crystal, symmetry, system, functional, surface energy γ [J/m^2]
(210)-oriented L10 AgSbTe2 surface, -, -, r²SCAN+rVV10, 0.42
(011)-oriented monoclinic SnZrNa2Te4 surface, P2/c, -, r²SCAN+rVV10, 0.43
(311)-oriented cubic Ir2VTi3O surface, Fd-3m, -, DFT (r2SCAN), 2.50
(10-2)-oriented monoclinic Mn5V3Si16 surface, P2_1/m, -, DFT (r2SCAN), 1.65
Mg5TeSe3S, Cm, (31-2) surface, r²SCAN+rVV10, 0.49
(20-21)-oriented hexagonal Co3W2Si surface, P6_3/mmc, no spin, DFT-PBEsol, 3.27
(011)-oriented monoclinic HfGeSe4 surface, P2_1/c, -, r²SCAN+rVV10, 0.27
(010)-oriented monoclinic SnTe5 surface, P2/m, -, r²SCAN+rVV10, 0.41